DFT results

Within DFT (PBE), monoclinic Sc2GeHfO7 (Cm) (+2% biaxial strain in the (001) plane, other dimensions held) (remark: doubtful) is found to have a hole mass (harmonic mean over directions) of 3.890 m_e. Within DFT (PBEsol), tetragonal ordered SrZr0.5Ti0.5O3 (P4/mmm) (at 12 GPa) (remark: doubtful) is found to have a hole mass (harmonic mean over directions) of 1.197 m_e. Within DFT (PBE), rhombohedral Al2B3N5 (R3m) (+1.5% uniaxial strain along [0001]) is found to have a hole mass (harmonic mean over directions) of 1.053 m_e. monoclinic ZrO2 (+3% biaxial strain in the (001) plane) was studied in DFT (PBEsol) (remark: doubtful), where its hole mass (harmonic mean over directions) equals 2.613 m_e. Cs2ClI (R-3m) was studied in DFT (PBE), where its hole mass (harmonic mean over directions) equals 1.629 m_e. Ga4TeSe2S (R3m) (+1.2% biaxial strain in the (0001) plane) was studied in PBE+D3(BJ), where its hole mass (harmonic mean over directions) equals 0.183 m_e, its energy relative to the unstrained cell equals 2.040 meV/atom and its mean in-plane stress, positive in tension equals 1.177 GPa. Within DFT (PBE), monoclinic La3LuO6 (Pm) (+1.8% shear strain between [001] and [010]) is found to have a hole mass (harmonic mean over directions) of 2.165 m_e, an energy relative to the unstrained cell of 0.709 meV/atom and a shear stress of 0.798 GPa. Within LAK, tetragonal Pb2CO3Br2 (P4/mbm) (at 2.5 GPa) is found to have a hole mass (harmonic mean over directions) of 0.815 m_e. monoclinic ordered Ga0.5In0.5N (Cm) was studied in DFT (PBE) (remark: doubtful), where its hole mass (harmonic mean over directions) equals 0.702 m_e. Within DFT-LDA, monoclinic GeSi2O6 (C2) (+2.4% uniaxial strain along [100]) (remark: doubtful) is found to have a hole mass (harmonic mean over directions) of 2.872 m_e. Within DFT (r2SCAN), trigonal Mg2GeO4 (P-3m1) (-1.6% uniaxial strain along [11-20]) is found to have a hole mass (harmonic mean over directions) of 3.767 m_e, an energy relative to the unstrained cell of 1.450 meV/atom and a uniaxial stress, positive in tension of -2.486 GPa. cubic ZnGa2S4 (Fd-3m) was studied in DFT (PBEsol), where its hole mass (harmonic mean over directions) equals 0.670 m_e. Within DFT (r2SCAN), tetragonal ordered Ba0.5Sr0.5TiO3 (P4/mmm) (+3% shear strain between [110] and [001]) (remark: doubtful) is found to have a hole mass (harmonic mean over directions) of 1.215 m_e. orthorhombic InGa2PAs2 (Imm2) (-2% biaxial strain in the (001) plane) was studied in DFT (PBE), where its hole mass (harmonic mean over directions) equals 0.090 m_e. rhombohedral ordered Ge1.5Si1.5N4 (R3) (+0.5% uniaxial strain along [0001]) was studied in DFT (PBE) (remark: doubtful), where its hole mass (harmonic mean over directions) equals 1.380 m_e. cubic perovskite SrHfO3 (at 9 GPa) was studied in DFT-LDA (remark: doubtful), where its hole mass (harmonic mean over directions) equals 1.238 m_e. Within DFT (r2SCAN), rhombohedral ordered Cs0.5Na0.5F (R-3m) (remark: doubtful) is found to have a hole mass (harmonic mean over directions) of 2.408 m_e. Within PBE+D4, tetragonal Al3P2As (I-4m2) is found to have a hole mass (harmonic mean over directions) of 0.315 m_e, a shear modulus (Hill average) of 46.12 GPa, a Young's modulus (Hill average) of 116.7 GPa, an elastic constant C11 of 154.1 GPa and an elastic constant C12 of 32.75 GPa. ZnTiO2Cl2 (Pmm2) was studied in PBE+D3(BJ) (remark: doubtful), where its hole mass (harmonic mean over directions) equals 1.161 m_e. Within GLLB-SC, K2CaC2O6 (R-3m) (+1.5% uniaxial strain along [1-100]) (remark: doubtful) is found to have a hole mass (harmonic mean over directions) of 3.130 m_e. Within DFT (r2SCAN), monoclinic YGa2N3 (C2/c) is found to have a hole mass (harmonic mean over directions) of 0.483 m_e. Within LAK, trigonal LaLuO3 (P3m1) (remark: doubtful) is found to have a hole mass (harmonic mean over directions) of 2.173 m_e. Within PBE+D3(BJ), β-quartz SiO2 (+0.75% biaxial strain in the (10-10) plane) (remark: doubtful) is found to have a hole mass (harmonic mean over directions) of 2.843 m_e. hexagonal MgY2S4 (P-6m2) was studied in MS2, where its hole mass (harmonic mean over directions) equals 2.095 m_e.